DFT results

Within r²SCAN+rVV10, a 4-layer stack of GaS in AbbA CaaC AccA CbbC stacking (sites lettered from the bottom, anions in capitals) (remark: not checked against measurements) is found to have a ⟨φ⟩_2 − ⟨φ⟩_1 (layer averages of the electrostatic potential at the atoms, numbered from the lowest layer) of 17.0 mV, a Δn_e transferred upwards from layer 1 to layer 2 of -0.54 ×10¹² cm⁻², a ⟨φ⟩_3 − ⟨φ⟩_2 (layer averages of the electrostatic potential at the atoms, numbered from the lowest layer) of 0.0 mV, a Δn_e transferred upwards from layer 2 to layer 3 of 0.00 ×10¹² cm⁻², a ⟨φ⟩_4 − ⟨φ⟩_3 (layer averages of the electrostatic potential at the atoms, numbered from the lowest layer) of -17.0 mV and a Δn_e transferred upwards from layer 3 to layer 4 of 0.54 ×10¹² cm⁻².
a 5-layer stack of InSe in AbbA BccB CaaC AbbA CaaC stacking (stacking order: bottom → top, anions: uppercase) was studied in r²SCAN+rVV10 (remark: not checked against measurements), where its ⟨φ⟩_2 − ⟨φ⟩_1 (layer averages of the electrostatic potential at the atoms, numbered from the lowest layer) equals 13.5 mV, its Δn_e transferred upwards from layer 1 to layer 2 equals 0.19 ×10¹² cm⁻², its ⟨φ⟩_3 − ⟨φ⟩_2 (layer averages of the electrostatic potential at the atoms, numbered from the lowest layer) equals 0.5 mV, its Δn_e transferred upwards from layer 2 to layer 3 equals 0.28 ×10¹² cm⁻², its ⟨φ⟩_4 − ⟨φ⟩_3 (layer averages of the electrostatic potential at the atoms, numbered from the lowest layer) equals -2.6 mV and its Δn_e transferred upwards from layer 3 to layer 4 equals 0.34 ×10¹² cm⁻².
few-layer WSe2 (N = 6) with AbA BcB CaC BcB AbA BcB stacking (stacking order: bottom → top, anions: uppercase) was studied in LDA (remark: not checked against measurements), where its ⟨φ⟩_2 − ⟨φ⟩_1 (layer averages of the electrostatic potential at the atoms, numbered from the lowest layer) equals -52.4 mV, its ⟨φ⟩_3 − ⟨φ⟩_2 (layer averages of the electrostatic potential at the atoms, numbered from the lowest layer) equals -63.1 mV, its ⟨φ⟩_4 − ⟨φ⟩_3 (layer averages of the electrostatic potential at the atoms, numbered from the lowest layer) equals 62.5 mV, its ⟨φ⟩_5 − ⟨φ⟩_4 (layer averages of the electrostatic potential at the atoms, numbered from the lowest layer) equals 63.9 mV and its ⟨φ⟩_6 − ⟨φ⟩_5 (layer averages of the electrostatic potential at the atoms, numbered from the lowest layer) equals -76.4 mV.
Within LDA, the AbA BcB AbA CaC AbA polytype of 5-layer MoSe2 (stacking order: bottom → top, anions: uppercase) (remark: not checked against measurements) is found to have a ⟨φ⟩_2 − ⟨φ⟩_1 (layer averages of the electrostatic potential at the atoms, numbered from the lowest layer) of -49.8 mV, a ⟨φ⟩_3 − ⟨φ⟩_2 (layer averages of the electrostatic potential at the atoms, numbered from the lowest layer) of 64.2 mV, a ⟨φ⟩_4 − ⟨φ⟩_3 (layer averages of the electrostatic potential at the atoms, numbered from the lowest layer) of 65.7 mV and a ⟨φ⟩_5 − ⟨φ⟩_4 (layer averages of the electrostatic potential at the atoms, numbered from the lowest layer) of -78.3 mV.
Within rev-vdW-DF2 with spin-orbit coupling, a 6-layer stack of WS2 in AbA BcB AbA CaC AbA BcB stacking (sites lettered from the bottom, anions in capitals) (remark: not checked against measurements) is found to have a ⟨φ⟩_2 − ⟨φ⟩_1 (layer averages of the electrostatic potential at the atoms, numbered from the lowest layer) of -50.6 mV, a ⟨φ⟩_3 − ⟨φ⟩_2 (layer averages of the electrostatic potential at the atoms, numbered from the lowest layer) of 59.7 mV, a ⟨φ⟩_4 − ⟨φ⟩_3 (layer averages of the electrostatic potential at the atoms, numbered from the lowest layer) of 60.2 mV, a ⟨φ⟩_5 − ⟨φ⟩_4 (layer averages of the electrostatic potential at the atoms, numbered from the lowest layer) of -60.3 mV and a ⟨φ⟩_6 − ⟨φ⟩_5 (layer averages of the electrostatic potential at the atoms, numbered from the lowest layer) of -68.4 mV.
a 3-layer stack of α-In2Se3-type Ga2Se3 (fourfold side up) in AcBbA BaCcB CbAaC stacking (stacking order: bottom → top, anions: uppercase) was studied in rev-vdW-DF2 with spin-orbit coupling (remark: not checked against measurements; rough, as the gap is nearly or fully closed), where its ⟨φ⟩_2 − ⟨φ⟩_1 (layer averages of the electrostatic potential at the atoms, numbered from the lowest layer) equals 475.2 mV and its ⟨φ⟩_3 − ⟨φ⟩_2 (layer averages of the electrostatic potential at the atoms, numbered from the lowest layer) equals 539.7 mV.
Within r²SCAN+rVV10, a 3-layer stack of α-In2Se3 (fourfold side down) in AbBcA CaAbC BcCaB stacking (stacking order: bottom → top, anions: uppercase) (remark: not checked against measurements; rough, as the gap is nearly or fully closed) is found to have a ⟨φ⟩_2 − ⟨φ⟩_1 (layer averages of the electrostatic potential at the atoms, numbered from the lowest layer) of -857.6 mV, a Δn_e transferred upwards from layer 1 to layer 2 of -11.66 ×10¹² cm⁻², a ⟨φ⟩_3 − ⟨φ⟩_2 (layer averages of the electrostatic potential at the atoms, numbered from the lowest layer) of -830.9 mV and a Δn_e transferred upwards from layer 2 to layer 3 of -12.42 ×10¹² cm⁻².